First-principles data

## orthorhombic KGaSb4 (Pnma), neutral Sb monovacancy (V_Sb) (site 3 of 4), relative to the pure elements, supercell of 48 atoms
r2SCAN results
energy of formation: 1.72 eV

## orthorhombic Zr2PtSi2 (Immm), neutral Zr-on-Si antisite defect (Zr_Si), relative to the pure elements, supercell of 35 atoms
r2SCAN results
energy of formation: 3.51 eV

## orthorhombic Al7P2As5 (Imm2), neutral P monovacancy (V_P), relative to the pure elements, supercell of 28 atoms
r²SCAN+D4 results
energy of formation: 4.57 eV

## Ca2PtAu (Fm-3m), neutral Pt vacancy, 32-atom cell, from the pure elements
r2SCAN results
energy of formation: 1.59 eV

## monoclinic CsSrN9 (C2/c), neutral Sr monovacancy (V_Sr), relative to the pure elements, supercell of 44 atoms
r²SCAN+D3(BJ) results
remark: doubtful: it includes the strain energy of another functional's geometry
energy of formation: 9.19 eV

## trigonal Zr3Ti3NiSb2 (P31m), neutral Sb-on-Ti antisite defect (Sb_Ti), relative to the pure elements, supercell of 27 atoms
HSE06 results
remark: doubtful: it includes the strain energy of another functional's geometry
energy of formation: 0.12 eV

## trigonal Ta3Cr8Ga (P3m1), neutral Ta monovacancy (V_Ta) (next to 12 Cr, 3 Ga and 1 Ta), relative to the pure elements, supercell of 36 atoms
HSE06 results
remark: doubtful: it includes the strain energy of another functional's geometry
energy of formation: 5.75 eV

## monoclinic LiMgFeO3 (C2), neutral Li monovacancy (V_Li), relative to the pure elements, supercell of 36 atoms
mBEEF results
remark: doubtful: it includes the strain energy of another functional's geometry
energy of formation: 4.01 eV

## SrNi2Al9 (P6/mmm), neutral Al vacancy (10-fold site), 24-atom cell, from the pure elements
AM05 results
remark: doubtful: it includes the strain energy of another functional's geometry
energy of formation: 1.28 eV

## tetragonal Ti3IrO (I4/mcm), neutral H at an interstitial site (H_i), relative to the pure elements, supercell of 30 atoms
MACE-MPA-0 (machine-learned potential) results
energy of formation: -0.30 eV

## rhombohedral Sr3Cr2O8 (R-3m), neutral N at an interstitial site (N_i), relative to the pure elements, supercell of 26 atoms
r²SCAN-L results
remark: doubtful: it includes the strain energy of another functional's geometry
energy of formation: 7.24 eV

## TlSe-type KInS2, neutral H at an interstitial site (H_i), relative to the pure elements, supercell of 32 atoms
PBEsol results
energy of formation: 1.86 eV

## tetragonal TaTiMo2Al12 (I4/mmm), neutral Mo monovacancy (V_Mo), relative to the pure elements, supercell of 32 atoms
r²SCAN+rVV10 results
remark: doubtful: it includes the strain energy of another functional's geometry
energy of formation: 1.75 eV

## β-Mg2Si, neutral Si monovacancy (V_Si), supercell of 48 atoms, under silicon-rich conditions
SevenNet-0 (machine-learned potential) results
energy of formation: 1.36 eV

## rhombohedral HfZr2MoC4 (R3m), neutral Hf monovacancy (V_Hf), relative to the pure elements, supercell of 32 atoms
r²SCAN+SOC results
energy of formation: 8.00 eV

## triclinic Ga3BAs4 (P1), neutral Ga monovacancy (V_Ga) (site 3 of 3), relative to the pure elements, supercell of 32 atoms
r2SCAN results
energy of formation: 3.11 eV

## monoclinic La2NiAg (P21/m), neutral Ag-on-La antisite defect (Ag_La) (next to 3 Ag and 4 Ni), relative to the pure elements, supercell of 32 atoms
r2SCAN results
energy of formation: 0.99 eV

## rhombohedral LiLuS2 (R-3m), neutral O at an interstitial site (O_i), relative to the pure elements, supercell of 28 atoms
WC results
remark: doubtful: it includes the strain energy of another functional's geometry
energy of formation: -1.04 eV

## Zn3AsBr2I (Pm), neutral I interstitial, 28-atom cell, from the pure elements
PBEsol results
energy of formation: 0.93 eV

## LaTl5S4 (P-1), neutral O interstitial, 30-atom cell, from the pure elements
PBEsol results
energy of formation: -0.45 eV

## monoclinic Pt3Cu2Al10 (C2/m), neutral Al-on-Pt antisite defect (Al_Pt) (site 1 of 2), relative to the pure elements, supercell of 45 atoms
rVV10 results
remark: doubtful: it includes the strain energy of another functional's geometry
energy of formation: 2.79 eV

## cubic K2SCl6 (Fm-3m), neutral Cl-on-S antisite defect (Cl_S), relative to the pure elements, supercell of 36 atoms
LDA results
remark: doubtful: it includes the strain energy of another functional's geometry
energy of formation: 2.91 eV

## rhombohedral Ba3Pt7Cu2 (R-3m), neutral Cu monovacancy (V_Cu), relative to the pure elements, supercell of 36 atoms
r2SCAN results
energy of formation: 0.73 eV

## rhombohedral CsPbF3, neutral F monovacancy (V_F), relative to the pure elements, supercell of 30 atoms
HSE06 results
remark: doubtful: it includes the strain energy of another functional's geometry
energy of formation: 5.09 eV

## monoclinic CdSnZnO3 (P21/m), neutral Cd-on-Sn antisite defect (Cd_Sn), relative to the pure elements, supercell of 24 atoms
r²SCAN+D3(BJ)-ATM results
energy of formation: 1.37 eV

## tetragonal CoPt6Ni5 (P4/mmm), neutral Ni monovacancy (V_Ni) (site 3 of 3), relative to the pure elements, supercell of 48 atoms
SevenNet-l3i5 (machine-learned potential) results
energy of formation: 1.15 eV

## monoclinic ordered Mg0.4Cd0.6Te (Cm), neutral Te monovacancy (V_Te) (site 2 of 5), relative to the pure elements, supercell of 30 atoms
PBEsol results
energy of formation: 3.00 eV

## Pt2CuAl2 (P4/mbm), neutral Cu vacancy, 30-atom cell, from the pure elements
r²SCAN+rVV10 results
energy of formation: 0.40 eV

## rhombohedral GeSi11 (R3), neutral Si-on-Ge antisite defect (Si_Ge), supercell of 48 atoms, under silicon-rich conditions
PBEsol results
energy of formation: 0.11 eV

## rhombohedral La2PbSnO6 (R3), neutral La monovacancy (V_La) (site 2 of 2), relative to the pure elements, supercell of 40 atoms
PET-OMat-S (machine-learned potential) results
energy of formation: 9.35 eV

## trigonal ScBi3Sb2Te9 (P3m1), neutral Cu at an interstitial site (Cu_i), relative to the pure elements, supercell of 45 atoms
HSE06+D3(BJ) results
remark: doubtful: it includes the strain energy of another functional's geometry
energy of formation: 0.58 eV

## Li2BiSbTe4 (P2/m), neutral Sb-on-Bi antisite, 32-atom cell, from the pure elements
PET-MAD-S 1.6 (machine-learned potential) results
energy of formation: 0.40 eV